Compound  Case  Method  Remark  Vertical transition level relative to the valence band maximum of In0.5Ga0.5As, q = +1 → 0 [eV]  Ionic relaxation energy in charge state 0 after a vertical transition from charge state +1 [eV]  Vertical transition level relative to the valence band maximum of In0.5Ga0.5As, q = 0 → +1 [eV]  Ionic relaxation energy in charge state +1 after a vertical transition from charge state 0 [eV]  Mass-weighted displacement ΔQ between charge states +1 and 0 [amu^½ Å]
near-interface V_Ga, fully strained (pseudomorphic) In0.5Ga0.5As on InP(001)  8.1 Å deep in In0.5Ga0.5As, measured from interface 1, 4-fold coordinated by As  hybrid DFT (HSE06)  one site in one model; one charge is only metastable; the defect moves or rebonds away from this site; not converged with the cell's size; this method missed its lab check  1.25  0.31  0.56  0.37  5.6